Within r²SCAN ΔSCF on r²SCAN+rVV10 geometries, an O atom (in C7H17HfN2O2; bonded to C and Hf; one of 2 alike) of the adsorbed product of the step O-Hf(NEtMe)3* + HCOOH → O-Hf(NEtMe)2(O2CH)* + HNEtMe (earlier: Hf(NEtMe)4 binds at O-H and loses NEtMe as HNEtMe) on α-cristobalite SiO₂ (101) with silanol number αOH = 4.9 nm⁻² (single silanols) (coverage 0.61 per nm²) (remark: its lab check passed, but had no case like this; the product may have lower forms; less sure, as electrons probably drifted into a level that the hole pulls down) is found to have a core-level O 1s binding energy (from the vacuum level of the adsorbate-free surface, calibrated to one measured line) of 538.47 eV, a core-level O 1s binding-energy shift (relative to the substrate's own line) of 0.50 eV and a final-state (screening) part of the O 1s shift (relative to the substrate's own line) of -0.18 eV.
A surface O atom (bonded to 2 H and Al; donating an H bond to Cl; 0.2 Å above the adsorbate-free surface's top heavy atom) beside intact adsorbed HfCl4 on α-Al₂O₃(11̄02) after hydroxylation, with 4.1 OH/nm² in terminal and 4.1 OH/nm² in bridging positions (coverage 0.82 per nm²) was studied in PBEsol ΔSCF on r²SCAN+rVV10 geometries (remark: its lab check passed, but had no case like this; a bond of the surface opens), where its core-level O 1s binding energy (from the vacuum level of the adsorbate-free surface, calibrated to one measured line) equals 539.04 eV and its core-level O 1s binding-energy shift (relative to the substrate's own line) equals 3.18 eV.